- LaRb2S4Sc [P2/m]: DD-RSH-CAM+SOC computed VBM–CBM gap 3.68 eV
- AsGaO3 [R3m]: r2SCAN meta-GGA reciprocal of the direction-averaged inverse hole effective mass 1.617 m_e
- Cu2Se2SiTe2Zn [C2]: r2SCAN meta-GGA electron effective mass 0.11 m_e
- C3Si2Ti [P3m1], at 10 GPa: GGA-PBEsol lowest zone-center optical phonon frequency (negative if imaginary) 118.2 cm-1, κl,avg (300 K) 125.7 W/(m·K), phonon thermal conductivity perpendicular to the c-axis at 300 K 162.2 W/(m·K), κl,avg (300 K, no isotope scattering) 143.2 W/(m·K)
- Br2CoF2K2 [C2/m], +2% biaxial strain in the (001) plane: GGA-PBEsol largest atomic spin magnetic moment 2.438 μB, direction-averaged in-plane stress σip (positive for tension) 0.900 GPa
- AsGaS4 [I-4]: GGA-PBEsol electron effective mass 0.69 m_e
- ordered Ba0.5Ca0.5F2 [Cmc21]: r2SCAN meta-GGA V/N 17.6 Å^3/atom
- PdPt [P-6m2]: PBEsol+DMFT maximum long-time d-shell magnetic moment in the paramagnetic phase 0.113 μB, maximum instantaneous local moment of a d shell 0.751 μB, mass enhancement m*/m 1.112
- PdZr8 [I4/mmm]: HISS V/N 22.1 Å^3/atom
- CuMg2Sc [P4mm]: GGA-PBEsol basal-plane ρλ 11.35 10⁻¹⁶ Ω m², c-axis resistivity–mean free path product 11.47 10⁻¹⁶ Ω m², Poisson's ratio (Voigt–Reuss–Hill average) 0.247, polycrystalline longitudinal sound velocity 5.364 km s⁻¹, aggregate shear-wave velocity VS 3.107 km s⁻¹, elastic Debye temperature θD 382.8 K
- AgCu2RbSeTe [Cm]: r2SCAN meta-GGA formation energy from the elements -0.43 eV atom⁻¹
- CoCu4Ni [P4/mmm]: MACE-MPA-0 (machine-learned potential) (remark: without LO-TO splitting) highest optical phonon frequency at Γ 247 cm-1
- BaO [P63/mmc]: r2SCAN meta-GGA ρ 5.118 g/cm^3, mean nearest-neighbour distance 2.620 Å, a 4.539 Å, ⟨d⟩ from the Ba site to its 4 NNs 2.662 Å [measured: BaO (rock salt, Fm-3m): density 5.992 g/cm³ (298 K, X-ray density)]
- Ge2Pb2S3Se [R-3m]: HISS+SOC computed VBM–CBM gap 0.34 eV
- CaAl2Te4 [P4/nbm], -1% biaxial strain in the (001) plane: GGA-PBEsol V/N 29.7 Å^3/atom
- GeN4SiZn2 [I-42m]: AM05 V/N 10.8 Å^3/atom
- LaRh2Zn2B [P4/mmm]: r2SCAN meta-GGA phonon-limited basal-plane resistivity at 300 K 24.45 μΩ cm, phonon-limited resistivity along the c axis at 300 K 15.53 μΩ cm, λ 0.173, electron mean free path λ (300 K) 13.59 nm
- ordered AlP0.75As0.25 [R3m]: r2SCAN meta-GGA reciprocal of the direction-averaged inverse hole effective mass 0.364 m_e
- Mg4Au4GaSn3 [P-43m]: MACE-MPA-0 (machine-learned potential) (remark: without LO-TO splitting) highest optical phonon frequency at Γ 209 cm-1
- GaInSSe2 [Cc], -1.5% biaxial strain in the (010) plane, other dimensions held: r2SCAN meta-GGA mean nearest-neighbour distance 2.340 Å, min. Ga–1NN distance 2.208 Å, first-shell Ga bond distance (max.) 2.449 Å
- MgCd2Te3 [Cmc21]: optB86b-vdW formation energy from the elements -0.53 eV atom⁻¹
- AgGa2W [P4/mmm]: DFT-LDA density of states within about 0.2 eV of the Fermi energy 0.399 states/eV per atom
- Ge3HfO8 [Cmmm]: r2SCAN meta-GGA ρ 7.163 g/cm^3, mean nearest-neighbour distance 1.909 Å, a 6.326 Å, cell parameter along the b axis 6.460 Å, c-axis lattice parameter 5.949 Å, ⟨d⟩ from the Hf site to its 6 NNs 2.049 Å
- CuMg3Rh2 [Cmmm]: PET-OMat-S (machine-learned potential) B0 100 GPa